{"formula": "CaH6RuSc", "sg": "#216", "xc": "r2SCAN", "density [g/cm³]": 3.82, "energy above competing phases [meV/atom]": 72, "cohesive energy [eV/atom]": 3.50, "states at Fermi level [per eV per atom]": 0.41}
{"formula": "Ag9NO11Si2", "sg": "#1", "xc": "BSE on r2SCAN", "linear dichroism of the N K edge [Mb]": 20.16, "depth of the N K edge's first peak under the conduction band by the Bethe-Salpeter equation [eV]": 2.8}
{"formula": "Cs3Hf2KO6", "sg": "#26", "xc": "HSE06", "lattice thermal conductivity along a at 300 K by the Boltzmann equation in HSE06 [W/(m K)]": 1.47, "lattice thermal conductivity along b at 300 K by the Boltzmann equation in HSE06 [W/(m K)]": 0.42, "lattice thermal conductivity along c at 300 K by the Boltzmann equation in HSE06 [W/(m K)]": 0.58, "free path beyond which half of the heat is carried at 300 K by the Boltzmann equation in HSE06 [nm]": 1.8, "mean lattice thermal conductivity with one isotope of each element at 300 K by the Boltzmann equation in HSE06 [W/(m K)]": 0.83, "share of the heat-carrying phonons' scattering that is by four-phonon collisions at 300 K by the Boltzmann equation in HSE06 [%]": 19.0}
{"formula": "hexagonal GeSb2Te4", "sg": "R-3m", "xc": "r2SCAN+rVV10", "net magnetic moment [μB/atom]": 0.00}